{"formula": "Ga4Al2AsSb5", "sg": "C2", "case": "(100) slab, 12.8 Å thick", "xc": "LDA", "valence band maximum below the vacuum level [eV]": 4.7}
{"formula": "MgCd3S3Se", "sg": "Cm", "case": "(010) surface, 8.3 Å film", "xc": "HSE06", "valence band maximum below the vacuum level [eV]": 6.7}
{"formula": "KLiZnTe2", "sg": "C2/m", "case": "(100) slab, 6.0 Å thick", "xc": "HSE06", "valence band maximum below the vacuum level [eV]": 4.2}
{"formula": "Cs3Ag2Cl3Br2", "sg": "I4/mmm", "case": "(100) surface, 7.7 Å film", "xc": "HSE06", "valence band maximum below the vacuum level [eV]": 5.8}
{"formula": "Sc2S3", "sg": "C2/c", "case": "(010) surface, 21.7 Å film", "xc": "PBEsol", "valence band maximum below the vacuum level [eV]": 5.6}
{"formula": "KCaAs", "sg": "P4/nmm", "case": "(100) slab, 5.1 Å thick", "xc": "r2SCAN+D3(BJ)", "valence band maximum below the vacuum level [eV]": 2.6}
{"formula": "In5N4P", "sg": "R3m", "case": "(11-20) surface, 3.6 Å film", "xc": "PBEsol", "valence band maximum below the vacuum level [eV]": 5.4}
{"formula": "ordered In0.2Ga0.8As0.8Sb0.2", "sg": "Cm", "case": "(010) slab, 8.2 Å thick", "xc": "HSE06", "valence band maximum below the vacuum level [eV]": 5.2}
{"formula": "SrCoAsO6", "sg": "P312", "case": "(11-20) slab, 9.7 Å thick", "xc": "r2SCAN", "valence band maximum below the vacuum level [eV]": 7.1}
{"formula": "RhNbO4", "sg": "P2/c", "case": "(001) surface, 10.2 Å film", "xc": "PBEsol", "valence band maximum below the vacuum level [eV]": 5.8}
{"formula": "K3Sb2", "sg": "C2/c", "case": "(110) slab, 6.4 Å thick", "xc": "HSE06", "valence band maximum below the vacuum level [eV]": 1.8}
{"formula": "ordered Cd0.2Hg0.4Zn0.4Te", "sg": "C2", "case": "(100) slab, 20.0 Å thick", "xc": "HSE06", "valence band maximum below the vacuum level [eV]": 5.8}
{"formula": "RhSbO4", "sg": "I4_1md", "case": "(110) slab, 11.6 Å thick", "xc": "HISS+SOC", "valence band maximum below the vacuum level [eV]": 8.4}
{"formula": "YHSe2", "case": "neutral selenium monovacancy (4-fold site) in a sheet, 32-atom supercell", "xc": "r2SCAN", "remark": "doubtful", "valence band maximum below the vacuum level [eV]": 4.6}
{"formula": "SnGe2SeTe2", "sg": "Cm", "case": "(010) slab, 8.3 Å thick", "xc": "PBEsol", "valence band maximum below the vacuum level [eV]": 4.5}
{"formula": "Cu2GeS2Se", "sg": "Imm2", "case": "(010) surface, 22.4 Å film", "xc": "r2SCAN+D3(BJ)", "valence band maximum below the vacuum level [eV]": 4.7}